crystal; symmetry; case; theory; remark; nearest-neighbor Ni–Ge distance [Å]; spring constant for stretching between nickel and the closest germanium atom [eV/Å²]; d(Ni–Ge) for the 2nd–4th nearest Ge atoms [Å]; Ni–Ge stretching force constant for the 2nd to 4th nearest Ge atoms [eV/Å²]
diamond-cubic Ge; Fd-3m; Ni on Ge's site, neutral; r²SCAN; rough, as its electronic state depends on the k-points; 2.26; 8.0; 2.28; 6.4